Simulation summary

Compound, Case, Functional, Remark, Transition level above valence band of In0.5Ga0.5As (+1/0) [eV], Transition level above valence band of In0.5Ga0.5As (+1/-1) [eV], Transition level above valence band of In0.5Ga0.5As (0/-1) [eV]
"As dangling bond (backed by one As, one Ga and one In) with added O near the interface of Al2O3 on As-terminated In0.5Ga0.5As(001)", "0.9 Å into the In0.5Ga0.5As from interface 1, the upper As-terminated (001) face of In0.5Ga0.5As against Al2O3", HISS, one site in one model; one charge is only metastable; a lower structure may be missing; the passivant also bonds to other atoms; the same calculation in HSE06 missed its lab check, -0.07, -0.41, -0.75